First-principles data

Within DFT-PBEsol, Sn2SbBr in P-6m2 is found to have a formation energy of -0.28 eV/atom.
Within DFT-r2SCAN, Sc4InN5 in No. 166 is found to have a formation energy of -1.75 eV/atom.
Within SevenNet-l3i5 (machine-learned potential), TiNbN2 in No. 156 is found to have a formation energy of -1.10 eV/atom.
A 2D form of GST124 in No. 160 (1 layer) was studied in PET-OMAD-S (machine-learned potential) (remark: doubtful: it includes the strain energy of another functional's geometry), where its formation energy equals -0.08 eV/atom.
Within MACE-MPA-0 (machine-learned potential), CsRbI2 in No. 166 is found to have a formation energy of -1.66 eV/atom.
Within DFT-r2SCAN, ScInAl2O6 in No. 146 (remark: doubtful: it includes the strain energy of another functional's geometry) is found to have a formation energy of -3.00 eV/atom.
Within DFT-PBE, hexagonal antiperovskite Ba3NBi is found to have a formation energy of -0.83 eV/atom.
Co3RuSi8 in No. 221 was studied in DFT-PBEsol (remark: doubtful: it includes the strain energy of another functional's geometry), where its formation energy equals -0.47 eV/atom.